Calculated properties

| Compound | Theory | Remark | Result |
|---|---|---|---|
| exchange reaction NbH2Cl3(g) + SiH4(g) → NbH3Cl2(g) + SiH3Cl(g) | r2SCAN-D4//ωB97X-D3(BJ) | not checked against measurements; a lower saddle may exist | 298 K activation enthalpy for the singlet channel measured from the separated-reactant asymptote 72.4 kJ/mol |
| gas-phase abstraction pathway from SnCl2 + GeH3 to SnCl + GeH3Cl | ωB97M-V//ωB97X-D3(BJ) | this method missed its lab check on activation energies | activation enthalpy ΔH‡ at 298 K for the doublet pathway from isolated reactants -6.6 kJ/mol |
| vapor-phase conversion of IrCl3 to Ir(CH3N(CH3)NH)Cl2 by protonolysis with (CH3)2NNH2 (byproduct HCl) | r2SCAN-D4//ωB97X-D3(BJ) | the same calculation in ωB97M-V missed its lab check on activation energies; the saddle lies below the separated products; strong spin-orbit coupling is left out | activation enthalpy at 298 K relative to the separated reactants on the triplet surface -75.8 kJ/mol |
| gas-phase oxidative addition Rh(EtCp) + HF → RhH(EtCp)F | ωB97M-V//ωB97X-D3(BJ) | this method missed its lab check on activation energies | 298 K activation enthalpy for the singlet channel measured from the separated-reactant asymptote 18.5 kJ/mol |
| gas-phase reaction RhH(PF3)4 + HCl → RhCl(PF3)4 + H2 | PW6B95-D3(BJ)//ωB97X-D3(BJ) | the same calculation in ωB97M-V missed its lab check on activation energies | 298 K activation enthalpy for the singlet channel measured from the separated-reactant asymptote 134.4 kJ/mol |
| gas-phase oxygen transfer TaHCp2 + N2O → TaH(O)Cp2 + N2 | r2SCAN-D4//ωB97X-D3(BJ) | the same calculation in ωB97M-V missed its lab check on activation energies; strong spin-orbit coupling is left out; a far lower saddle may exist | 298 K activation enthalpy for the singlet channel measured from the separated-reactant asymptote -15.1 kJ/mol |
| gas-phase reaction Pt(CH3)(NH2)(CO)2 + NH3 → Pt(NH2)2(CO)2 + CH4 | CCSD(T)//ωB97X-D3(BJ) | the same calculation in ωB97M-V missed its lab check on activation energies; its basis overbinds saddles with such heavy atoms, so the barrier is probably too low | 298 K activation enthalpy for the singlet channel measured from the separated-reactant asymptote 213.0 kJ/mol |
| vapor-phase conversion of IrF6 to Ir(CH3N(CH3)NH)F5 by protonolysis with (CH3)2NNH2 (byproduct HF) | PW6B95-D3(BJ)//ωB97X-D3(BJ) | the same calculation in ωB97M-V missed its lab check on activation energies; strong spin-orbit coupling is left out | Δ‡H at 298 K (quartet path, vs. separated reactants) -85.0 kJ/mol |